DFT results

At the r²SCAN level, 121Sb Mössbauer spectroscopy of Ti₂Co₂BiSb (No. 6) shows an average Mössbauer isomer shift (IS) referenced to InSb of 3.03 mm/s.

At the r²SCAN level, Ca₃Au₈Sb (No. 160) shows a ρλ figure of merit along the worst transport axis of 38.7 ×10⁻¹⁶ Ω m².

At the r²SCAN with spin–orbit coupling level, C₆H₁₆F₄N₂Si (No. 4) shows a spin splitting of the valence band of 0.00 meV and an energy separation of the spin-split conduction bands of 0.00 meV.

According to r²SCAN, SrY₂GeN₄ (No. 63) has a principal EFG component V_zz at the Sr site of 3.22 ×10²¹ V/m², a η of the EFG at Sr of 0.71, a magnitude of e²qQ/h at the Sr site of 23.7 MHz, a max. NQR freq. (Sr) of 3.79 MHz, a principal EFG component V_zz at the Y site of 4.94 ×10²¹ V/m² and a η of the EFG at Y of 0.23.

At the r²SCAN level, Ca8Rh4B (Fd-3m) shows a magnetization M of 0.02 Bohr magnetons per atom.

At the r²SCAN level, TaMnFeGa (No. 216) shows a mean atoms-in-molecules (AIM) charge on Ta of 0.58 e, a mean atoms-in-molecules (AIM) charge on Mn of 0.04 e, a mean atoms-in-molecules (AIM) charge on Fe of -0.28 e and a mean atoms-in-molecules (AIM) charge on Ga of -0.34 e.

At the r²SCAN level, Sr₄Pt₂Zn₃ (No. 12) shows an optical reflectivity R at 450 nm of 47 %, an optical reflectivity R at 550 nm of 59 %, an optical reflectivity R at 633 nm of 59 % and an optical reflectivity R at 650 nm of 60 %.

According to r²SCAN+rVV10 shifted to the HSE06 gap, C₁₈H₃₄MnN₄O₁₄ (No. 2) has a zero-frequency electronic refractive index of 1.60, an ε_inf of 2.57, a 589 nm refractive index of 1.62, a Δn(λ → ∞) of 0.247, a birefringence value (Δn) at λ = 589 nm of 0.269 and a V_d of 39.

At the r²SCAN+rVV10 shifted to the HSE06 gap level, In₂UBr₄F₂ (No. 12) shows a zero-frequency electronic refractive index of 1.98, an ε_inf of 3.92, a 589 nm refractive index of 2.03, a Δn(λ → ∞) of 0.142, a birefringence value (Δn) at λ = 589 nm of 0.159 and a V_d of 25.

At the r²SCAN+rVV10 level, YSc₂In₃Te₆ (No. 12) shows an elastic constant C11 of 66.5 GPa, an elastic constant C12 of 17.3 GPa, an elastic constant C13 of 23.0 GPa, an elastic constant C22 of 66.9 GPa, an elastic constant C23 of 22.9 GPa and an elastic constant C33 of 58.0 GPa.

According to r²SCAN, NbAuAl (I4mm) has an unscreened Drude plasma energy of 4.13 eV, a smallest eigenvalue of the unscreened plasma frequency tensor of 2.84 eV, a lowest volume plasmon energy E_p of 16.82 eV, a solar-weighted absorptance of an optically thick sample of 43 %, a luminous transmittance T_lum for a 10 nm thin film of 21 % and a spectral width of the hyperbolic regime of 0.00 eV.

According to r²SCAN with spin–orbit coupling, bismuthyl nitrate (No. 39) has a spin splitting of the valence band of 0.00 meV and an energy separation of the spin-split conduction bands of 54 meV.